tetragonal LaYGa2O6 (I-42m, tetragonal); PBEsol (remark: doubtful: the cell and its end members may not have kept one structure); energy of mixing from LaGaO3 and YGaO3 in the I4/mcm structure -0.803 meV/atom